| Compound | Space group | System | Functional | Remark | Result | expt. |
|---|---|---|---|---|---|---|
| AlB2-type vanadium diboride | - | -1.5% uniaxial strain along [0001] | N12 | without LO-TO splitting | highest optical phonon frequency at Γ 910 cm^-1 | - |
| Y4AsBiSb2 | Cmmm | -2.4% biaxial strain in the (001) plane | HSE | without LO-TO splitting | highest optical phonon frequency at Γ 205 cm^-1 | - |
| Fe3PtNi2 | Cmmm | - | GGA-PBEsol | - | D(E) averaged from about 0.2 eV below to about 0.2 eV above E_F 0.621 states/eV per atom; spin polarisation of the electronic states near the Fermi level -37.66 %; modulus of rigidity (Hill average) 105.1 GPa; VRH Young's modulus 272.2 GPa; largest single-site spin moment (m_max) 2.739 μB; Poisson's ratio (Voigt–Reuss–Hill average) 0.295 | - |
| Ca2AuO2Br | R-3m | -4.5% biaxial strain in the (0001) plane | SevenNet-0 (machine-learned potential) | - | energy relative to the unstrained structure 30.24 meV per atom; mean in-plane stress σ_∥ (positive = tensile) -5.461 GPa | - |
| Cu2ZnSnSe2S2 | Cmm2 | - | LAK | doubtful: it includes the strain energy of another functional's geometry | formation energy -0.6 eV atom⁻¹ | - |
| α-GeTe | R3m | +1.5% shear strain between [0001] and [1-100] | GGA-PBEsol | without LO-TO splitting | highest optical phonon frequency at Γ 121 cm^-1 | unstrained GeTe (rhombohedral, R3m): highest zone-centre phonon 122 cm⁻¹ (A1 mode, Raman) |
| AlGaP2O8 | C2 | - | HSE | - | calculated minimum direct energy gap 6.934 eV | - |
| Ti2Au3 | C2/m | - | HSEsol | - | D(E) averaged from about 0.2 eV below to about 0.2 eV above E_F 0.586 states/eV per atom; spin polarisation of the electronic states near the Fermi level 14.44 %; largest single-site spin moment (m_max) 1.108 μB | - |